First-principles data

| compound | symmetry | system | functional | remark | result |
|---|---|---|---|---|---|
| MgHgZn3Te5 | #160 | - | r²SCAN+D3(BJ) | doubtful: it includes the strain energy of another functional's geometry | formation energy from the elements -0.54 eV atom⁻¹ |
| InAl2P3 | #119 | - | TASK | - | calculated band-gap energy 2.50 eV |
| CaZnGa2 | R-3m | - | r²SCAN+D3(BJ)+SOC | - | density of states within about 0.2 eV of the Fermi energy 0.318 states/eV per atom; Fermi-surface average of vF 7.830 10⁵ m/s |
| V2TaSn | #63 | under biaxial strain of -2.25% in the (001) plane | HSE | - | density of states within about 0.2 eV of the Fermi energy 0.535 states/eV per atom; strain-induced change in total energy 14.44 meV atom⁻¹; average in-plane normal stress (+ tensile, − compressive) -6.196 GPa |
| BaSr2CoSi2O8 | #164 | - | PBEsol+U | - | volume per atom 13.0 Å³ per atom |
| Lu2SiS | #166 | keeping the Sc2SiS lattice | WC | - | calculated band-gap energy 0.00 eV |
| Ba3InO | #221 | - | BEEF-vdW | - | lowest ω_opt(Γ) (< 0 if imaginary) 45.23 cm-1 |
| BAl3P2As2 | #25 | - | HSE | - | calculated band-gap energy 1.53 eV |
| Na2ZrBr6 | #225 | - | r²SCAN | doubtful | harmonic average of the effective mass of holes over crystal directions 1.147 m0 |
| AgZnInS3 | #8 | - | PET-OMat-S (machine-learned potential) | - | K0 56 GPa |
| ScIn3S6 | #146 | - | RPA@r²SCAN | - | formation energy from the elements -1.16 eV atom⁻¹ |
| ScPdAg | Cmcm | +4.5% shear strain between [010] and [100] | HSE | - | density of states within about 0.2 eV of the Fermi energy 0.343 states/eV per atom; strain-induced change in total energy 6.215 meV atom⁻¹; shearing stress 2.562 GPa |